Calculated properties

Crystal; Symmetry; Case; Method; Result
Ta3Ru3Pd2; Pmmm; biaxially strained by -1.5% in the (100) plane; PET-OMat-S (machine-learned potential); "energy relative to the unstrained cell 8.114 meV/atom; mean in-plane stress, positive in tension -5.585 GPa"
BaLaFeRuO6; I-4; -; DFT (r2SCAN); "density of states within about 0.4 eV of the Fermi level 0.224 states/eV per atom; spin polarisation near the Fermi level -99.44 %; largest spin moment on one atom 3.928 μB"
Ba4Pt; Pm-3m; -; DFT (r2SCAN); "density 4.770 g/cm³; mean distance to the nearest neighbour 3.452 Å; lattice constant a 6.375 Å; mean distance from the Pt site to its 6 nearest neighbours 3.188 Å"
Y4SiPTeSe; Imma; C2/m ordered phase, 100% dissimilar pairs; DFT (PBEsol); "longitudinal speed of sound in a polycrystal 5.177 km/s; transverse speed of sound in a polycrystal 3.026 km/s; elastic Debye temperature 344.0 K"